Simulation summary

We ran r2SCAN0 on Nb2CAs MAX phase in P63/mmc (remark: the same as without the splitting, since it is a metal in r²SCAN0) and found that its highest phonon at Γ with LO-TO splitting is 624 cm⁻¹.

We ran r2SCAN on sulvanite VCu3S4 and found that its highest phonon at Γ with LO-TO splitting is 459 cm⁻¹.

We ran r2SCAN0 on hexagonal Ti3GeC2 in No. 194 (remark: the same as without the splitting, since it is a metal in r²SCAN0) and found that its highest phonon at Γ with LO-TO splitting is 712 cm⁻¹.

When AlTa4C3 MAX phase is calculated with MS2 (remark: the same as without the splitting, since it is a metal in MS2), the highest phonon at Γ with LO-TO splitting is 728 cm⁻¹.

We ran RPBE on BiMnO3 in C2/c (remark: the same as without the splitting, since it is a metal in RPBE) and found that its highest phonon at Γ with LO-TO splitting is 497 cm⁻¹.

When 1T-zirconium diselenide is calculated with revPBE+D3 (remark: the same as without the splitting, since it is a metal in revPBE+D3), the highest phonon at Γ with LO-TO splitting is 257 cm⁻¹.

We ran r2SCAN+D4 on Nd2Zr2O7 in Fd-3m and found that its highest phonon at Γ with LO-TO splitting is 757 cm⁻¹.

When covellite copper monosulfide in No. 194 is calculated with r2SCAN, harmonic (remark: the same as without the splitting, since it is a metal in r²SCAN), the highest phonon at Γ with LO-TO splitting is 451 cm⁻¹.

When orthorhombic SnZrS3 in No. 62 is calculated with B3LYP (remark: it relaxed far from the starting structure), the highest phonon at Γ with LO-TO splitting is 330 cm⁻¹.

We ran PBEsol+U, on the crystal relaxed again in that on ilmenite nickel(II) titanate and found that its highest phonon at Γ with LO-TO splitting is 760 cm⁻¹.

We ran r2SCAN+U on wolframite-type manganese(II) tungstate (remark: with HSE06's ε∞) and found that its highest phonon at Γ with LO-TO splitting is 887 cm⁻¹.

When CdO in Fm-3m is calculated with r2SCANh, the highest phonon at Γ with LO-TO splitting is 475 cm⁻¹ and the LO phonon at Γ is 475 cm⁻¹. As measured, it has a zone-centre LO phonon of 527 cm⁻¹ (cubic).

We ran BEEF-vdW on magnetite (Fe3O4) in Fd-3m (remark: the same as without the splitting, since it is a metal in BEEF-vdW) and found that its highest phonon at Γ with LO-TO splitting is 594 cm⁻¹.

When Be in P63/mmc is calculated with PBEsol (remark: the same as without the splitting, since it has no polar mode), the highest phonon at Γ with LO-TO splitting is 698 cm⁻¹.

We ran PBE+D3 on beta-lead(II) fluoride and found that its highest phonon at Γ with LO-TO splitting is 316 cm⁻¹ and its LO phonon at Γ is 316 cm⁻¹. In the lab, PbF2 (Fm-3m) shows a zone-centre LO phonon of 337 cm⁻¹ (β).

When rocksalt rubidium chloride in No. 225 is calculated with r2SCAN, the highest phonon at Γ with LO-TO splitting is 172 cm⁻¹ and the LO phonon at Γ is 172 cm⁻¹. In experiments on it, the zone-centre LO phonon is 176 cm⁻¹ (NaCl structure, 300 K, inelastic neutron scattering).

When monoclinic sodium trititanate (Na2Ti3O7) in No. 11 is calculated with r2SCAN+D4, the highest phonon at Γ with LO-TO splitting is 961 cm⁻¹.

We ran HSEsol on rhombohedral chromium(III) bromide and found that its highest phonon at Γ with LO-TO splitting is 328 cm⁻¹.

We ran RPBE on zinc-blende InP in F-43m and found that its highest phonon at Γ with LO-TO splitting is 313 cm⁻¹ and its LO phonon at Γ is 313 cm⁻¹. Experimentally, it has a zone-centre LO phonon of 345 cm⁻¹ (zincblende).

We ran HSEsol on zero-dimensional perovskite tetracesium lead hexabromide and found that its highest phonon at Γ with LO-TO splitting is 130 cm⁻¹.

When scheelite calcium tungsten oxide is calculated with LDA, the highest phonon at Γ with LO-TO splitting is 917 cm⁻¹.

When alpha-potassium hydrogen difluoride in No. 140 is calculated with PBE0, the highest phonon at Γ with LO-TO splitting is 1697 cm⁻¹.

We ran PBE on orthorhombic palladium diselenide in No. 61 and found that its highest phonon at Γ with LO-TO splitting is 253 cm⁻¹.

We ran r2SCANh on rock-salt RbI in Fm-3m and found that its highest phonon at Γ with LO-TO splitting is 101 cm⁻¹ and its LO phonon at Γ is 101 cm⁻¹. Measurements on it find a zone-centre LO phonon of 104 cm⁻¹ (rock salt).

We ran HSE06 on arcanite (potassium sulphate) and found that its highest phonon at Γ with LO-TO splitting is 1218 cm⁻¹.

We ran PBEsol on trigonal rubidium hexafluorozirconate (Rb2ZrF6) in No. 164 and found that its highest phonon at Γ with LO-TO splitting is 573 cm⁻¹.

We ran rVV10 on α-titanium aluminum carbide 312 (remark: the same as without the splitting, since it is a metal in rVV10) and found that its highest phonon at Γ with LO-TO splitting is 644 cm⁻¹.

We ran PBE on perovskite KMgF3 in Pm-3m and found that its highest phonon at Γ with LO-TO splitting is 519 cm⁻¹.

We ran BLYP on beta-magnesium silicide and found that its highest phonon at Γ with LO-TO splitting is 324 cm⁻¹ and its LO phonon at Γ is 324 cm⁻¹. Experimentally, Mg2Si (Fm-3m) has a zone-centre LO phonon of 350 cm⁻¹ (300 K, free-carrier Drude term subtracted, dispersive Fourier reflection spectroscopy).

When alpha-tin in No. 227 is calculated with vdW-DF3-opt2 (remark: the same as without the splitting, since it has no polar mode), the highest phonon at Γ with LO-TO splitting is 176 cm⁻¹. In the lab, it shows a zone-centre LO phonon of 197 cm⁻¹ (α-Sn, diamond structure, degenerate with TO).

We ran HSE06 on monoclinic titanium trisulfide (TiS3) in No. 11 and found that its highest phonon at Γ with LO-TO splitting is 592 cm⁻¹.

We ran PBEsol on cubic zinc telluride (ZnTe) in No. 216 and found that its highest phonon at Γ with LO-TO splitting is 204 cm⁻¹ and its LO phonon at Γ is 204 cm⁻¹. As measured, ZnTe (F-43m) has a zone-centre LO phonon of 210 cm⁻¹ (low temperature, from phonon peak separation, cathodoluminescence phonon replicas).